Computed values

Calculations on Cd4SSe2Te (Pm) (+2.25% biaxial strain in the (010) plane, other dimensions held) with Stillinger-Weber (force field) yield a strain energy Es of 10.79 meV per atom and a half-trace of the in-plane stress tensor (compression negative) of 2.615 GPa.
With r2SCAN+D3(BJ), we obtain for InSc2N3 (P-3m1) ((0001) biaxial strain, ε = +3%) a strain energy Es of 29.82 meV per atom and a half-trace of the in-plane stress tensor (compression negative) of 13.01 GPa.
With CHGNet 0.3.0 (machine-learned potential), we obtain for Al2GaScO6 (R3) ((10-10) biaxial strain, ε = +3.6%) a strain energy Es of 20.28 meV per atom and a half-trace of the in-plane stress tensor (compression negative) of 8.409 GPa.
With MACE-MPA-0 (machine-learned potential), we obtain for cubic double perovskite WMgBa2O6 (under uniaxial strain of -1.5% in the [001] direction) a strain energy Es of 1.377 meV per atom and a uniaxial stress (tension positive) of -2.163 GPa.
Calculations on SiGe (P2_1/m) ((001) biaxial strain, ε = -1.2%) with Tersoff (force field) yield a strain energy Es of 3.744 meV per atom and a half-trace of the in-plane stress tensor (compression negative) of -2.384 GPa.
With r2SCAN+rVV10, we obtain for AlIn2AsSb2 (P3m1) ((0001) biaxial strain, ε = +1%) a strain energy Es of 2.023 meV per atom and a half-trace of the in-plane stress tensor (compression negative) of 1.072 GPa.
With rev-vdW-DF2, we obtain for PbSi3C3Sn (P3m1) (+0.8% biaxial strain in the (0001) plane) a strain energy Es of 2.223 meV per atom and a half-trace of the in-plane stress tensor (compression negative) of 2.976 GPa.
Calculations on AlNi4Ti (F-43m) (ε_biax = -2.4% in the (001) plane, all other strains zero) with MEAM (force field) yield a strain energy Es of 18.36 meV per atom and a half-trace of the in-plane stress tensor (compression negative) of -10.61 GPa.
Calculations on Ti5C2N3 (I4/mmm) (+1% biaxial strain in the (110) plane, other dimensions held) with GFN1-xTB (tight binding) yield a strain energy Es of 3.854 meV per atom and a half-trace of the in-plane stress tensor (compression negative) of 5.551 GPa.
With DFT-r2SCAN, we obtain for an ultrathin sheet of BSb (strained +3.6% along both in-plane axes) a strain energy Es of 57.33 meV per atom and a mean in-plane stress (σxx + σyy)/2 (negative in compression) of 3.987 N/m.
With Stillinger-Weber (force field), we obtain for Cd5SSe4 (R3m) ((001) biaxial strain, ε = +2%) a strain energy Es of 7.703 meV per atom and a half-trace of the in-plane stress tensor (compression negative) of 2.223 GPa.
With DFT-r2SCAN, we obtain for SnHg4GeSe8 (C2) (+3.6% axial strain along [010] at fixed cross-section) a strain energy Es of 4.283 meV per atom and a uniaxial stress (tension positive) of 1.315 GPa.
With MACE-MPA-0 (machine-learned potential), we obtain for Ti2MoCN2 (P-3m1) (+0.8% uniaxial strain along [1-100]) a strain energy Es of -0.355 meV per atom and a uniaxial stress (tension positive) of 0.935 GPa.
Calculations on CrMo3S4Se4 (P3m1) (under uniaxial strain of -1.6% in the [11-20] direction) with rVV10 yield a strain energy Es of 2.751 meV per atom and a uniaxial stress (tension positive) of -2.826 GPa.
Calculations on Ti2ZrBa3O9 (Cmmm) (under uniaxial strain of +3% in the [100] direction) with DFT-PBE yield a strain energy Es of 8.918 meV per atom and a uniaxial stress (tension positive) of 7.081 GPa.
With MACE-MPA-0+D3(BJ) (machine-learned potential), we obtain for La2Cl3I3 (Amm2) (+1.5% axial strain along [100] at fixed cross-section) a strain energy Es of 1.142 meV per atom and a uniaxial stress (tension positive) of 0.726 GPa.